Calculated properties

With DFT-PBE, we obtain for the (10-12) surface plane of BaYAu2Ge2 (space group P-6m2, hexagonal) a surface energy of 0.64 J/m².

Calculations on CrB-type calcium monosilicide with r²SCAN+rVV10 yield a net spin moment of 0.00 μB/atom.

With DFT-PBE, we obtain for the (100) surface plane of LiYSn (space group F-43m, cubic) a surface energy of 0.75 J/m².

With DFT-PBE, we obtain for Ba2AuGe (space group Imma, orthorhombic) a ΔEf of -0.67 eV/atom.